[DD-PBE0 on HSE06 geometries] baddeleyite-type hafnium dioxide, defect pair of a Cu interstitial and Zr replacing Hf (Cuᵢ–Zr_{Hf}), charge +2, spin 1/2, about C1 symmetry, nucleus: Cu with 4 O at 1.90 to 1.91 Å and 2 Hf at 2.55 Å, part of the defect and with the most spin (remark: transition-metal guests' couplings missed their lab check; much of the isotropic part may be the PAW potential's error; the orbital term is left out, and may be large): ⁶³Cu isotropic hyperfine constant = -363 MHz
[r²SCAN on HSE06 geometries] rutile germanium oxide (space group P4₂/mnm), Cu replacing Ge (CuGe), charge +1, spin 2, about C2v symmetry, nucleus: Cu with 6 O at 1.90 to 1.98 Å, part of the defect and with the most spin (remark: transition-metal guests' couplings missed their lab check; not a gapped ground state in this method; much of the isotropic part may be the PAW potential's error; the orbital term is left out, and may be large): ⁶³Cu isotropic hyperfine constant = -136 MHz
[DD-PBE0 on HSE06 geometries] c-BN, Cu substituting for B, charge -1, spin 1/2, about Cs symmetry, nucleus: Cu with 4 N at 1.81 to 1.82 Å, part of the defect and with the most spin (remark: transition-metal guests' couplings missed their lab check; much of the isotropic part may be the PAW potential's error; the orbital term is left out, and may be large): ⁶³Cu isotropic hyperfine constant = -187 MHz
[DD-PBE0 on HSE06 geometries] low quartz (silicon dioxide), defect pair of a Cu interstitial and Sn replacing Si (Cuᵢ–Sn_{Si}), charge +2, spin 1/2, about C1 symmetry, nucleus: Cu with 4 O at 1.87 to 2.22 Å, part of the defect and with the most spin (remark: transition-metal guests' couplings missed their lab check; much of the isotropic part may be the PAW potential's error; the orbital term is left out, and may be large): ⁶³Cu isotropic hyperfine constant = -7.72 MHz